formula & space group & case & functional & calculated electronic band gap [eV] \\
\hline
Ca2LiGe3Al4 & P-4m2, No. 115 & - & r²SCAN+rVV10 & 0.00 \\
UPdAs2 & P4/nmm, No. 129 & - & optB88-vdW & 0.00 \\
Ti5Al2C3 & R-3m & +2% biaxial strain in the (11-20) plane & DFT-HSE06 & 0.00 \\
Mo7Co6 & R-3m, No. 166 & +3% uniaxial strain along [1-100] & DFT-HSE06 & 0.00 \\